| Crystal | Case | Theory | Remark | Isotropic hyperfine interaction with the ²⁹Si nucleus [MHz] | ²⁹Si dipolar hyperfine coupling T (A∥ = a_iso + 2T) [MHz] |
|---|---|---|---|---|---|
| 4H-silicon carbide | C(Si)-Mg(Si) complex, 4H polytype, charge +1, spin 3/2, on the hexagonal site of Si and the quasi-cubic site of Si, about Cs symmetry, nucleus: Si with 4 C at 1.85 to 1.88 Å, 1.85 Å from the atom with the most spin, mean of 2 alike | PBEsol on HSE06 geometries | the isotropic part lacks core polarization | 11.7 | -0.50 |